First-principles data

Calculations on the point defect Ir_Ba in rhombohedral BaTiO3 with hybrid DFT (HSE06) (remark: this charge state isn't settled) yield a minimum Ir–O interatomic distance in charge state +7 of 1.81 Å and a distance of the Ir atom from the lattice site, charge +7 of 0.94 Å.
With DD-RSH-CAM, we obtain for the point defect Ir_Cu in cuprite (Cu2O) (remark: this charge state isn't settled) a minimum Ir–O interatomic distance in charge state +2 of 2.05 Å, a distance of the Ir atom from the lattice site, charge +2 of 0.05 Å, a minimum Ir–O interatomic distance in charge state +1 of 1.98 Å, a distance of the Ir atom from the lattice site, charge +1 of 0.00 Å, a minimum Ir–O interatomic distance in charge state 0 of 1.99 Å and a distance of the Ir atom from the lattice site, charge 0 of 0.00 Å.
Calculations on Ir on Nb's site in B-Nb2O5 (C2/c) with hybrid DFT (HSE06) yield a minimum Ir–O interatomic distance in charge state +4 of 1.76 Å, a distance of the Ir atom from the lattice site, charge +4 of 0.26 Å, a minimum Ir–O interatomic distance in charge state +3 of 1.76 Å, a distance of the Ir atom from the lattice site, charge +3 of 0.24 Å, a minimum Ir–O interatomic distance in charge state +2 of 1.78 Å and a distance of the Ir atom from the lattice site, charge +2 of 0.21 Å.